DFT results

Within MS-B86bl, LaIrRh (space group Imma, no. 74) (remark: doubtful: it includes the strain energy of another functional's geometry) is found to have a formation energy of -0.7 eV per atom. Within DFT (PBEsol), CdHg4Se2STe2 (space group Cm) is found to have a formation energy of -0.2 eV per atom. Within hybrid DFT (HSE06), LaLiO2 (space group P63/mmc, no. 194) is found to have a formation energy of -2.9 eV per atom. ordered Hf0.5Zr0.5S2 (space group P2/m, no. 10) was studied in DFT-LDA (remark: doubtful: it includes the strain energy of another functional's geometry), where its formation energy equals -1.7 eV per atom. Sc7InO12 (space group Pm) was studied in r2SCAN+D3(BJ)-ATM (remark: doubtful: it includes the strain energy of another functional's geometry), where its formation energy equals -3.5 eV per atom. Within DFT (PBEsol), BaAg2GaGe (space group I-4m2) is found to have a formation energy of -0.3 eV per atom. BaGa2As2 (space group R-3m) was studied in r2SCAN+D3(BJ) (remark: doubtful: it includes the strain energy of another functional's geometry), where its formation energy equals -0.7 eV per atom. Within MS-PBEl, MgZr3 (space group Pmmn) (remark: doubtful: it includes the strain energy of another functional's geometry) is found to have a formation energy of 0.0 eV per atom.